Computed values

Compound; Symmetry; Functional; Atomic volume [Å³ per atom]
GaAlP2; R3m; SevenNet-l3i5 (machine-learned potential); 21